DFT results

compound  case  functional  remark  core-level Si 2p3/2 binding energy (from the vacuum level of the adsorbate-free surface, calibrated to one measured line) [eV]  core-level Si 2p3/2 binding-energy shift (relative to the substrate's own line) [eV]
pristine p(2×2)-reconstructed Si(100) with buckled dimers  surface Si atom (bonded to 2 Si, and to F and N of the adsorbate; 0.4 Å below the adsorbate-free surface's top heavy atom) beside reacted NF3 (split into N (on Si) and 3 × F (on Si)), areal coverage of 0.85 per square nanometer  PBEsol ΔSCF on r2SCAN+rVV10 geometries  other products may be lower  105.79  1.45
α-cristobalite SiO₂(101) slab with single (Q3) silanols at a coverage of 4.9 nm⁻²  Si atom (in C4H11NSi; bonded to N and 2 C, and to O of the surface) of the adsorbed product of the step O-SiMe2(NMe2)* + H → O-SiMe(NMe2)(CH2)* + H2 (earlier: SiMe2(NMe2)2 binds at O-H and loses NMe2 as HNMe2), areal coverage of 0.61 per square nanometer  PBEsol ΔSCF on r2SCAN+rVV10 geometries  its lab check passed, but had no case like this; the product may have lower forms  107.03  -1.38